Task: estimate the r2SCAN result for orthorhombic Na2CaPd2 [Pnma, no. 62].
Answer: enthalpy of formation -0.2 eV/atom

Q: What does r2SCAN give for CuAu-ordered GaAlAs2?
A: The enthalpy of formation is -0.5 eV/atom.

Q: What does r²SCAN+rVV10 give for trigonal Sn2GeTe3 [P3m1, no. 156]?
A: The enthalpy of formation is -0.2 eV/atom.

Task: estimate the r2SCAN result for hexagonal Sc2Zr3Sb3 [P6_3/mcm, no. 193].
Answer: enthalpy of formation -0.8 eV/atom

Task: estimate the r2SCAN result for monoclinic KBiO2 [C2/c, no. 15].
Answer: enthalpy of formation -1.5 eV/atom

Task: estimate the r²SCAN+U result for monoclinic VWO4 [P2/c, no. 13].
Answer: enthalpy of formation -2.3 eV/atom

Task: estimate the r2SCAN result for orthorhombic KGeNbO5 [Pna2_1, no. 33].
Answer: enthalpy of formation -2.4 eV/atom

Q: What does r2SCAN give for hexagonal Hf3ZrN4 [P6_3/mmc, no. 194]?
A: The enthalpy of formation is -1.9 eV/atom.